Relaxed structures from a DFT study of CH3CH(CH3)CH3 adsorbed on Al-terminated γ-TiAl(110) precovered with 4.4 Al(CH3) per nm²

They can include metastable forms and reference structures, such as a clean host or a free molecule. Learned potentials proposed many of the starting structures, and made any amorphous part.

A slab (Al54C10H28Ti36), relaxed in rev-vdW-DF2 with the first 48 atoms held:
128
Lattice="12.1905 0 0 -4.0635 11.2331 0 0 0 30" pbc="T T F"
Al 0 1.404 6
Al 4.064 1.404 6
Al 8.127 1.404 6
Al 0 4.212 6
Al 4.064 4.212 6
Al 8.127 4.212 6
Al 0 7.021 6
Al 4.064 7.021 6
Al 8.127 7.021 6
Al 0 9.829 6
Al 4.064 9.829 6
Al 8.127 9.829 6
Ti 2.032 0 7.404
Ti 6.095 0 7.404
Ti 10.159 0 7.404
Ti 2.032 2.808 7.404
Ti 6.095 2.808 7.404
Ti 10.159 2.808 7.404
Ti -2.032 5.617 7.404
Ti 2.032 5.617 7.404
Ti 6.095 5.617 7.404
Ti -2.032 8.425 7.404
Ti 2.032 8.425 7.404
Ti 6.095 8.425 7.404
Al 0 1.404 8.808
Al 4.064 1.404 8.808
Al 8.127 1.404 8.808
Al 0 4.212 8.808
Al 4.064 4.212 8.808
Al 8.127 4.212 8.808
Al 0 7.021 8.808
Al 4.064 7.021 8.808
Al 8.127 7.021 8.808
Al 0 9.829 8.808
Al 4.064 9.829 8.808
Al 8.127 9.829 8.808
Ti 2.032 0 10.212
Ti 6.095 0 10.212
Ti 10.159 0 10.212
Ti 2.032 2.808 10.212
Ti 6.095 2.808 10.212
Ti 10.159 2.808 10.212
Ti -2.032 5.617 10.212
Ti 2.032 5.617 10.212
Ti 6.095 5.617 10.212
Ti -2.032 8.425 10.212
Ti 2.032 8.425 10.212
Ti 6.095 8.425 10.212
Al 0.002 1.39 11.625
Al 4.065 1.412 11.618
Al 8.125 1.408 11.618
Al 0.001 4.202 11.61
Al 4.06 4.22 11.617
Al 8.13 4.211 11.608
Al -0.004 7.024 11.609
Al 4.067 7.012 11.613
Al 8.127 7.029 11.612
Al 0.002 9.828 11.619
Al 4.062 9.819 11.618
Al 8.126 9.842 11.626
Ti 6.1 0 12.984
Ti 2.033 2.802 12.993
Ti 6.101 2.834 13.006
Ti 10.153 2.788 12.992
Ti -2.028 5.614 12.998
Ti -2.025 8.447 12.995
Ti 2.028 8.401 13.005
Ti 6.093 8.427 12.992
Ti 2.084 0 13.11
Ti 10.102 -0.001 13.097
Ti 1.996 5.63 13.066
Ti 6.128 5.606 13.075
Al 0.001 1.377 14.298
Al 4.147 1.425 14.329
Al 8.04 1.408 14.341
Al -0.026 4.189 14.303
Al 4.011 4.241 14.292
Al 8.209 4.242 14.304
Al -0.084 6.995 14.309
Al 4.104 6.99 14.283
Al 8.168 7.043 14.305
Al 0.096 9.83 14.338
Al 3.989 9.806 14.336
Al 8.109 9.855 14.302
Al 2.037 2.721 15.593
Al 10.146 2.653 15.599
Al 6.108 3.221 15.599
Al 2.019 8.022 15.599
Al 6.094 8.453 15.594
Al -2.016 8.636 15.599
H 4.977 0.776 17.374
H 7.535 0.772 17.47
C 6.102 3.617 17.539
C 2.042 7.583 17.531
C 1.976 2.735 17.57
C 10.24 2.685 17.575
H 2.182 6.492 17.617
C 6.117 8.389 17.571
C -2.095 8.631 17.577
H 6.147 4.712 17.657
H 0.899 10.284 17.777
H 1.318 1.934 17.943
H -1.223 3.439 17.913
H 1.579 3.695 17.935
H -2.479 7.664 17.94
H 7.037 7.912 17.94
H -2.77 9.421 17.939
H 3.49 10.287 17.911
H 10.568 1.705 17.959
H 2.974 2.589 18.01
H 9.267 2.92 18.03
H 5.188 3.263 18.038
H 1.098 7.84 18.033
H 5.258 7.819 17.957
H -1.106 8.795 18.03
H 6.068 9.405 17.993
H 6.968 3.185 18.062
H 2.864 8.071 18.073
C 4.971 0.063 18.215
C 7.486 0.075 18.323
H 4.027 0.197 18.767
H 8.374 0.245 18.951
C 6.191 0.251 19.118
H 6.169 1.285 19.509
H 2.099 9.48 19.977
C 2.082 10.529 20.314
H 1.168 10.677 20.909
H 2.947 10.682 20.978

A slab (Al54C10H28Ti36), relaxed in rev-vdW-DF2 with the first 48 atoms held:
128
Lattice="12.1905 0 0 -4.0635 11.2331 0 0 0 30" pbc="T T F"
Al 0 1.404 6
Al 4.064 1.404 6
Al 8.127 1.404 6
Al 0 4.212 6
Al 4.064 4.212 6
Al 8.127 4.212 6
Al 0 7.021 6
Al 4.064 7.021 6
Al 8.127 7.021 6
Al 0 9.829 6
Al 4.064 9.829 6
Al 8.127 9.829 6
Ti 2.032 0 7.404
Ti 6.095 0 7.404
Ti 10.159 0 7.404
Ti 2.032 2.808 7.404
Ti 6.095 2.808 7.404
Ti 10.159 2.808 7.404
Ti -2.032 5.617 7.404
Ti 2.032 5.617 7.404
Ti 6.095 5.617 7.404
Ti -2.032 8.425 7.404
Ti 2.032 8.425 7.404
Ti 6.095 8.425 7.404
Al 0 1.404 8.808
Al 4.064 1.404 8.808
Al 8.127 1.404 8.808
Al 0 4.212 8.808
Al 4.064 4.212 8.808
Al 8.127 4.212 8.808
Al 0 7.021 8.808
Al 4.064 7.021 8.808
Al 8.127 7.021 8.808
Al 0 9.829 8.808
Al 4.064 9.829 8.808
Al 8.127 9.829 8.808
Ti 2.032 0 10.212
Ti 6.095 0 10.212
Ti 10.159 0 10.212
Ti 2.032 2.808 10.212
Ti 6.095 2.808 10.212
Ti 10.159 2.808 10.212
Ti -2.032 5.617 10.212
Ti 2.032 5.617 10.212
Ti 6.095 5.617 10.212
Ti -2.032 8.425 10.212
Ti 2.032 8.425 10.212
Ti 6.095 8.425 10.212
Al 0.002 1.39 11.625
Al 4.065 1.41 11.618
Al 8.125 1.408 11.617
Al 0.002 4.202 11.61
Al 4.06 4.219 11.616
Al 8.13 4.211 11.608
Al -0.004 7.024 11.607
Al 4.068 7.012 11.613
Al 8.128 7.028 11.612
Al 0.002 9.828 11.62
Al 4.063 9.819 11.619
Al 8.126 9.841 11.626
Ti 6.104 -0.001 12.988
Ti 2.034 2.8 12.992
Ti 6.099 2.832 13.003
Ti 10.155 2.789 12.992
Ti -2.027 5.611 13
Ti -2.026 8.445 12.993
Ti 2.028 8.401 13.006
Ti 6.094 8.424 12.994
Ti 1.997 5.629 13.062
Ti 6.127 5.606 13.075
Ti -1.985 11.231 13.113
Ti 6.041 11.232 13.091
Al -0.004 1.376 14.302
Al 4.145 1.42 14.325
Al 8.048 1.409 14.339
Al -0.018 4.19 14.305
Al 4.011 4.235 14.29
Al 8.201 4.241 14.303
Al -0.083 6.996 14.303
Al 4.101 6.985 14.284
Al 8.171 7.039 14.304
Al 0.095 9.828 14.335
Al 3.996 9.802 14.339
Al 8.103 9.851 14.304
Al 2.036 2.707 15.594
Al 10.146 2.686 15.599
Al 6.104 3.195 15.598
Al 2.017 8.022 15.599
Al 6.093 8.415 15.596
Al -2.017 8.637 15.598
H 5.203 0.718 17.377
H 7.754 0.719 17.525
C 6.082 3.557 17.544
C 2.012 7.564 17.527
C 2.036 2.728 17.572
C 10.237 2.744 17.575
H 2.189 6.478 17.603
C 6.158 8.328 17.572
C -2.035 8.621 17.576
H 6.205 4.644 17.688
H 1.09 10.231 17.809
H -1.225 3.503 17.9
H 2.096 3.763 17.946
H -1.994 7.585 17.95
H 6.993 7.69 17.901
H 10.559 1.77 17.976
H 2.897 2.172 17.973
H 1.119 2.275 17.976
H 9.263 2.991 18.023
H 5.132 3.26 18.013
H 1.049 7.783 18.011
H 5.228 7.914 17.99
H -2.952 9.086 17.968
H -1.173 9.166 17.988
H 6.309 9.33 18.003
H 3.684 10.23 17.95
H 6.901 3.051 18.076
H 2.806 8.074 18.09
C 5.171 0.018 18.228
C 7.684 0.015 18.371
H 4.223 0.176 18.766
H 8.565 0.168 19.013
C 6.38 0.199 19.149
H 6.358 1.233 19.539
H 2.258 9.429 20.01
C 2.246 10.479 20.345
H 1.323 10.634 20.924
H 3.101 10.626 21.022

A slab (Al54C10H28Ti36), relaxed in rev-vdW-DF2 with the first 48 atoms held:
128
Lattice="12.1905 0 0 -4.0635 11.2331 0 0 0 30" pbc="T T F"
Al 0 1.404 6
Al 4.064 1.404 6
Al 8.127 1.404 6
Al 0 4.212 6
Al 4.064 4.212 6
Al 8.127 4.212 6
Al 0 7.021 6
Al 4.064 7.021 6
Al 8.127 7.021 6
Al 0 9.829 6
Al 4.064 9.829 6
Al 8.127 9.829 6
Ti 2.032 0 7.404
Ti 6.095 0 7.404
Ti 10.159 0 7.404
Ti 2.032 2.808 7.404
Ti 6.095 2.808 7.404
Ti 10.159 2.808 7.404
Ti -2.032 5.617 7.404
Ti 2.032 5.617 7.404
Ti 6.095 5.617 7.404
Ti -2.032 8.425 7.404
Ti 2.032 8.425 7.404
Ti 6.095 8.425 7.404
Al 0 1.404 8.808
Al 4.064 1.404 8.808
Al 8.127 1.404 8.808
Al 0 4.212 8.808
Al 4.064 4.212 8.808
Al 8.127 4.212 8.808
Al 0 7.021 8.808
Al 4.064 7.021 8.808
Al 8.127 7.021 8.808
Al 0 9.829 8.808
Al 4.064 9.829 8.808
Al 8.127 9.829 8.808
Ti 2.032 0 10.212
Ti 6.095 0 10.212
Ti 10.159 0 10.212
Ti 2.032 2.808 10.212
Ti 6.095 2.808 10.212
Ti 10.159 2.808 10.212
Ti -2.032 5.617 10.212
Ti 2.032 5.617 10.212
Ti 6.095 5.617 10.212
Ti -2.032 8.425 10.212
Ti 2.032 8.425 10.212
Ti 6.095 8.425 10.212
Al -0.001 1.4 11.619
Al 4.065 1.398 11.621
Al 8.127 1.409 11.619
Al 0.002 4.208 11.61
Al 4.062 4.21 11.613
Al 8.125 4.217 11.616
Al -0.002 7.025 11.61
Al 4.063 7.018 11.614
Al 8.129 7.018 11.614
Al 0 9.836 11.621
Al 4.064 9.825 11.619
Al 8.126 9.828 11.62
Ti 2.03 2.795 12.992
Ti 6.096 2.812 12.994
Ti 10.161 2.814 12.996
Ti 2.021 5.621 13.031
Ti -2.032 8.431 12.991
Ti 2.032 8.428 12.992
Ti 6.094 8.411 12.997
Ti 6.079 11.232 13.031
Ti 2.018 -0.001 13.092
Ti -2.013 5.607 13.05
Ti 6.086 5.618 13.075
Ti 2.061 11.232 13.061
Al -0.045 1.394 14.317
Al 4.091 1.392 14.308
Al 8.143 1.416 14.334
Al 0.036 4.217 14.302
Al 4.029 4.207 14.3
Al 8.125 4.237 14.304
Al -0.008 7.024 14.303
Al 4.034 6.994 14.307
Al 8.163 7.01 14.293
Al 0.018 9.843 14.309
Al 4.089 9.819 14.335
Al 8.082 9.825 14.317
Al 2.026 2.678 15.596
Al 6.093 2.886 15.596
Al 10.165 2.961 15.603
Al 6.093 8.228 15.6
Al 2.029 8.412 15.599
Al -2.032 8.511 15.595
C 2.037 2.688 17.574
C 5.989 2.979 17.57
C 10.288 3.157 17.568
C 6.215 8.024 17.564
C 1.914 8.308 17.572
C -2.033 8.48 17.573
H 8.125 0.878 17.688
H 4.083 10.332 17.687
H -1.252 4.012 17.812
H 6.893 7.19 17.805
H 5.157 3.632 17.878
H -1.958 7.442 17.937
H 1.097 7.633 17.869
H 5.814 1.982 18.006
H 2.905 2.139 17.969
H 1.124 2.228 17.982
H 10.722 2.259 18.034
H 9.305 3.333 18.028
H 6.915 3.383 18.005
H 2.09 3.722 17.951
H 5.236 7.807 18.016
H 2.847 7.926 18.012
H -2.959 8.913 17.979
H 6.612 8.933 18.041
H -1.181 9.045 17.981
H 1.711 9.298 18.009
H 9.559 0.005 18.277
C 4.392 11.225 18.254
H 2.715 11.203 19.594
C 3.819 11.217 19.673
H 7.94 2.157 19.922
H 3.934 9.046 19.919
C 8.286 1.248 20.435
C 4.254 9.964 20.434
H 9.383 1.31 20.527
H 5.353 9.93 20.527
H 3.831 9.947 21.449
H 7.864 1.252 21.451

A slab (Al54C10H28Ti36), relaxed in rev-vdW-DF2 with the first 48 atoms held:
128
Lattice="12.1905 0 0 -4.0635 11.2331 0 0 0 30" pbc="T T F"
Al 0 1.404 6
Al 4.064 1.404 6
Al 8.127 1.404 6
Al 0 4.212 6
Al 4.064 4.212 6
Al 8.127 4.212 6
Al 0 7.021 6
Al 4.064 7.021 6
Al 8.127 7.021 6
Al 0 9.829 6
Al 4.064 9.829 6
Al 8.127 9.829 6
Ti 2.032 0 7.404
Ti 6.095 0 7.404
Ti 10.159 0 7.404
Ti 2.032 2.808 7.404
Ti 6.095 2.808 7.404
Ti 10.159 2.808 7.404
Ti -2.032 5.617 7.404
Ti 2.032 5.617 7.404
Ti 6.095 5.617 7.404
Ti -2.032 8.425 7.404
Ti 2.032 8.425 7.404
Ti 6.095 8.425 7.404
Al 0 1.404 8.808
Al 4.064 1.404 8.808
Al 8.127 1.404 8.808
Al 0 4.212 8.808
Al 4.064 4.212 8.808
Al 8.127 4.212 8.808
Al 0 7.021 8.808
Al 4.064 7.021 8.808
Al 8.127 7.021 8.808
Al 0 9.829 8.808
Al 4.064 9.829 8.808
Al 8.127 9.829 8.808
Ti 2.032 0 10.212
Ti 6.095 0 10.212
Ti 10.159 0 10.212
Ti 2.032 2.808 10.212
Ti 6.095 2.808 10.212
Ti 10.159 2.808 10.212
Ti -2.032 5.617 10.212
Ti 2.032 5.617 10.212
Ti 6.095 5.617 10.212
Ti -2.032 8.425 10.212
Ti 2.032 8.425 10.212
Ti 6.095 8.425 10.212
Al 0 1.4 11.618
Al 4.065 1.397 11.62
Al 8.127 1.409 11.617
Al 0.003 4.208 11.608
Al 4.063 4.209 11.615
Al 8.125 4.217 11.617
Al -0.001 7.025 11.612
Al 4.063 7.018 11.613
Al 8.13 7.017 11.612
Al 0 9.836 11.621
Al 4.064 9.824 11.618
Al 8.126 9.827 11.618
Ti 2.031 2.793 12.991
Ti 6.096 2.81 12.993
Ti 10.161 2.815 12.994
Ti 2.023 5.619 13.03
Ti -2.03 8.43 12.99
Ti 2.033 8.428 12.993
Ti 6.095 8.409 12.995
Ti 6.081 11.23 13.023
Ti -2.011 5.604 13.052
Ti 6.085 5.619 13.074
Ti -2.048 11.23 13.093
Ti 2.064 11.232 13.065
Al -0.05 1.393 14.315
Al 4.088 1.387 14.306
Al 8.155 1.414 14.331
Al 0.042 4.217 14.299
Al 4.034 4.201 14.306
Al 8.119 4.235 14.304
Al -0.005 7.025 14.306
Al 4.03 6.992 14.306
Al 8.168 7.008 14.29
Al 0.018 9.844 14.308
Al 4.099 9.817 14.333
Al 8.077 9.822 14.316
Al 2.026 2.666 15.595
Al 6.097 2.843 15.596
Al 10.168 2.986 15.599
Al 6.098 8.199 15.597
Al 2.033 8.43 15.599
Al -2.031 8.524 15.594
C 2.011 2.657 17.573
C 6.014 2.892 17.573
C 10.302 3.201 17.561
C 6.234 7.97 17.557
C 1.945 8.339 17.574
C -2.053 8.521 17.571
H 8.229 0.858 17.699
H 4.172 10.312 17.692
H -1.293 4.101 17.787
H 6.83 7.069 17.773
H 5.222 3.579 17.909
H 1.153 7.641 17.89
H 5.792 1.892 17.978
H 1.228 1.985 17.956
H 2.977 2.325 17.98
H 10.801 2.34 18.031
H 6.965 3.231 18.01
H 9.315 3.318 18.032
H 1.805 3.668 17.961
H -2.257 7.506 17.951
H 5.247 7.847 18.027
H 2.894 7.99 18.006
H 6.732 8.827 18.034
H -1.089 8.853 17.984
H -2.84 9.187 17.956
H 1.718 9.328 18.004
C 4.496 11.2 18.258
H 5.6 11.205 18.268
H 2.837 11.191 19.621
C 3.942 11.193 19.684
H 8.088 2.132 19.939
H 4.034 9.02 19.927
C 8.433 1.218 20.444
C 4.376 9.933 20.436
H 9.532 1.27 20.516
H 5.475 9.885 20.508
H 8.028 1.222 21.467
H 3.972 9.922 21.459

A slab (Al54C10H28Ti36), relaxed in rev-vdW-DF2 with the first 48 atoms held:
128
Lattice="12.1905 0 0 -4.0635 11.2331 0 0 0 30" pbc="T T F"
Al 0 1.404 6
Al 4.064 1.404 6
Al 8.127 1.404 6
Al 0 4.212 6
Al 4.064 4.212 6
Al 8.127 4.212 6
Al 0 7.021 6
Al 4.064 7.021 6
Al 8.127 7.021 6
Al 0 9.829 6
Al 4.064 9.829 6
Al 8.127 9.829 6
Ti 2.032 0 7.404
Ti 6.095 0 7.404
Ti 10.159 0 7.404
Ti 2.032 2.808 7.404
Ti 6.095 2.808 7.404
Ti 10.159 2.808 7.404
Ti -2.032 5.617 7.404
Ti 2.032 5.617 7.404
Ti 6.095 5.617 7.404
Ti -2.032 8.425 7.404
Ti 2.032 8.425 7.404
Ti 6.095 8.425 7.404
Al 0 1.404 8.808
Al 4.064 1.404 8.808
Al 8.127 1.404 8.808
Al 0 4.212 8.808
Al 4.064 4.212 8.808
Al 8.127 4.212 8.808
Al 0 7.021 8.808
Al 4.064 7.021 8.808
Al 8.127 7.021 8.808
Al 0 9.829 8.808
Al 4.064 9.829 8.808
Al 8.127 9.829 8.808
Ti 2.032 0 10.212
Ti 6.095 0 10.212
Ti 10.159 0 10.212
Ti 2.032 2.808 10.212
Ti 6.095 2.808 10.212
Ti 10.159 2.808 10.212
Ti -2.032 5.617 10.212
Ti 2.032 5.617 10.212
Ti 6.095 5.617 10.212
Ti -2.032 8.425 10.212
Ti 2.032 8.425 10.212
Ti 6.095 8.425 10.212
Al 0 1.405 11.616
Al 4.064 1.403 11.615
Al 8.127 1.4 11.617
Al -0.001 4.215 11.617
Al 4.065 4.212 11.615
Al 8.127 4.211 11.617
Al 0.002 7.017 11.617
Al 4.063 7.022 11.616
Al 8.126 7.02 11.615
Al 0 9.827 11.616
Al 4.063 9.832 11.618
Al 8.127 9.829 11.616
Ti 2.03 -0.001 13.04
Ti 2.032 2.812 12.99
Ti 6.094 2.803 12.994
Ti 10.158 2.807 12.993
Ti 6.094 5.616 13.045
Ti -2.033 8.418 12.991
Ti 2.032 8.425 12.994
Ti 6.095 8.429 12.993
Ti 6.085 -0.001 13.067
Ti 10.17 -0.001 13.064
Ti 2.041 5.612 13.061
Ti 10.151 5.619 13.064
Al 0.016 1.403 14.314
Al 4.044 1.397 14.312
Al 8.131 1.392 14.307
Al -0.009 4.222 14.307
Al 4.083 4.22 14.311
Al 8.118 4.21 14.314
Al 0.014 7.009 14.307
Al 4.069 7.022 14.314
Al 8.108 7.011 14.309
Al -0.018 9.828 14.312
Al 4.063 9.84 14.307
Al 8.147 9.832 14.314
Al 6.095 2.749 15.601
Al 10.162 2.789 15.598
Al 2.038 2.882 15.594
Al -2.029 8.338 15.594
Al 2.033 8.456 15.6
Al 6.101 8.473 15.599
C 6.07 2.725 17.578
C 10.141 2.766 17.575
C 2.006 2.913 17.57
C -2.058 8.3 17.569
C 2.007 8.477 17.577
C 6.082 8.499 17.576
H 9.7 1.826 17.942
H 5.463 1.883 17.946
H 1.475 3.808 17.933
H -2.599 7.41 17.93
H 1.387 9.308 17.947
H 5.647 9.443 17.942
H 1.479 2.027 17.955
H 7.083 2.622 17.996
H 11.155 2.85 17.993
H 3.02 2.921 17.995
H 9.539 3.6 17.97
H 5.632 3.656 17.972
H 1.584 7.538 17.969
H 5.475 7.671 17.974
H -1.042 8.277 17.992
H 7.095 8.411 17.993
H 3.018 8.595 17.995
H -2.572 9.191 17.96
H -3.625 11.208 18.994
H 2.583 0.886 19.924
H -1.466 10.337 19.93
C -3.465 11.213 20.091
H 0.377 2.152 20.243
H 8.539 9.039 20.259
H 11.044 1.252 20.444
C -1.957 11.226 20.355
H 7.002 9.915 20.454
C -0.067 1.235 20.66
C 8.081 9.951 20.669
H -1.759 11.231 21.439
H 0.057 1.271 21.755
H 8.206 9.925 21.764
